DFT results

We ran HSE06+D3(BJ) on a sheet of UNI (space group P4/nmm, tetragonal) (1L) and found that its net magnetization is 0.67 μB/atom.
We ran r2SCAN meta-GGA on the (010) surface of NiNbGe (space group Pnma, orthorhombic) (5.6 Å slab) and found that its mean NN distance is 2.417 Å, its vertical distance between the film's topmost and bottommost nuclei is 4.309 Å and its shortest interatomic distance d_min is 2.327 Å.